Calculated properties

tetragonal Ni5Pt3 (space group #119) was studied in DFT-r2SCAN, where its density equals 14.54 g cm⁻³, its average nearest-neighbor distance equals 2.567 angstrom, its length of lattice vector a equals 3.671 angstrom, its lattice constant c equals 14.89 angstrom and its ⟨d_NN⟩ (Ni site, 12-fold coordination) equals 2.601 angstrom.